Computed values

DFT-PBEsol run on cadmium mercury telluride Cd3HgTe4 [P3m1] (remark: without LO-TO splitting) finished: ω_max(Γ) = 155 1/cm
DFT-PBEsol run on GeMnRb2S4 [I-42m] finished: formation energy from the elements = -0.82 eV atom⁻¹
PBEsol+DMFT run on YRhIn2 [Cmcm], +0.8% biaxial strain in the (100) plane finished: calculated bandgap = 0.00 eV
DFT-PBEsol run on iron copper nitride FeCuN [P4/nmm], pressure: 12 GPa finished: average DOS within approximately ±0.2 eV of the Fermi level = 0.918 states/eV per atom, spin polarization around the Fermi energy = -46.18 %, max. atomic spin moment m_s = 1.371 Bohr magnetons
GW (G₀W₀@PBE) run on sodium chloride NaCl finished: calculated bandgap = 8.13 eV [observed: band gap 8.5 eV (NaCl structure, approximate value)]
GFN1-xTB (tight binding) run on Ge3Si [P-4m2], pressure: 4 GPa (remark: doubtful: the gap is so narrow that the bands may be crossed or inverted) finished: calculated bandgap = 0.13 eV
DFT-r2SCAN run on Co2AlSi [P4/mmm] (remark: without LO-TO splitting) finished: ω_max(Γ) = 404 1/cm
DFT-PBEsol run on Sc8Zr2ZnHg intermetallic [I4/mmm] finished: longitudinal acoustic velocity (polycrystalline average) = 4.763 km s⁻¹, polycrystalline transverse sound velocity = 2.637 km s⁻¹, Debye temperature (elastic) = 312.2 K
DFT-HSE06 run on Ru2Al3 intermetallic [I4/mmm] finished: average volume per atom = 13.4 Å^3/atom
rev-vdW-DF2 run on AlSiP [Cm] finished: calculated bandgap = 1.17 eV
PET-MAD-S 1.6 (machine-learned potential) run on lead tin mercury selenide Pb2Sn2HgSe5 [Cm], using the Pb2Sn2HgS5 cell parameters (remark: without LO-TO splitting) finished: ω_max(Γ) = 227 1/cm
DFT-r2SCAN run on CsHS [I4/m] finished: average volume per atom = 26.3 Å^3/atom